crystal  symmetry  system  theory  remark  formation energy [eV per atom]  measured
ordered CdSe0.5Te0.5  C222, #21  C222 configuration  PET-OMAD-S (machine-learned potential)  -  -0.5  -
ordered Ta0.5Nb0.5P  Cm, #8  -  WC  -  -1.1  -
Al3AsSb2  P-4m2  -  AM05  doubtful: it includes the strain energy of another functional's geometry  -0.2  -
GeSi2C3  P63mc, #186  -  GGA-PBE  -  0.0  -
CaS3  Pmm2, #25  -  SevenNet-0 (machine-learned potential)  -  -0.8  -
Li2Mn6HgO12  P-3, #147  -  PBE+U  -  -1.9  -
CoZrH3  Cmcm  -  LDA  doubtful  -0.6  -
Ga6N3P2As  P3m1, #156  -  LDA  doubtful: it includes the strain energy of another functional's geometry  -0.2  -
GeSe  P63/mmc, #194  -  rev-vdW-DF2  -  -0.2  GeSe (Pnma): formation enthalpy = -50.3 kJ/mol, or -0.261 eV/atom (298.15 K, fluorine combustion calorimetry)
CdI2-type SiS2  -  -  PET-MAD-S 1.6 (machine-learned potential)  doubtful: it includes the strain energy of another functional's geometry  -0.6  SiS2 (Ibam): formation enthalpy = -250.6 kJ/mol (298 K)
YVCu2Si4  P4mm, #99  -  LAK  doubtful: it includes the strain energy of another functional's geometry  -0.2  -
HfTa3C4  C2/m  -  PET-OMat-S (machine-learned potential)  -  -0.8  -
InPGe  P63/mmc, #194  -  GGA-PBEsol  -  0.3  -
ordered Ge0.5Sn0.5O2  Cmmm, #65  -  MACE-MPA-0+D3(BJ) (machine-learned potential)  -  -1.9  -
VCo2Si6  P-3m1, #164  -  r²SCAN  doubtful: it includes the strain energy of another functional's geometry  -0.3  -
Y2PN  P4/mmm, #123  -  optB88-vdW  -  -1.7  -